Simulation summary

CoNi3Al4 (space group #229) by PBEsol -> formation enthalpy -0.65 eV per atom